Calculated properties

bare GaAs(110), surface As atom (bonded to 3 Ga, and to B of the adsorbate; 0.3 Å below the adsorbate-free surface's top heavy atom) beside intact adsorbed BCl3, coverage 0.74 per nm²
functional: PBEsol ΔSCF on r²SCAN+rVV10 geometries
remark: its lab check passed, but had no case like this
ΔE_B(As 3d5/2) relative to the substrate line: 0.43 eV

bare Co(0001), As atom (bonded to 3 H, and to Co of the surface) of intact adsorbed AsH3, coverage 1.19 per nm²
functional: PBEsol ΔSCF on r²SCAN+rVV10 geometries
remark: not checked against measurements; at best metastable, as a reacted form is lower
work-function-corrected As 3d5/2 binding energy shift vs. As with 3 bonded H neighbours in AsH3 vapour (Φ of the adsorbate-free surface added): -1.44 eV

clean InAs(110), surface As atom (bonded to H and 3 In; 0.4 Å below the adsorbate-free surface's top heavy atom) beside the adsorbed product of the step H2 → H* + H* (H2 dissociates at a bond to H), 0.64 nm⁻² coverage
functional: r²SCAN ΔSCF on r²SCAN+rVV10 geometries
remark: its lab check passed, but had no case like this; the product may have lower forms
ΔE_B(As 3d5/2) relative to the substrate line: 0.67 eV
ΔBE_initial(As 3d5/2) vs. substrate peak: 0.23 eV
As 3d5/2 XPS shift due to final-state effects, measured from the substrate's own peak: 0.44 eV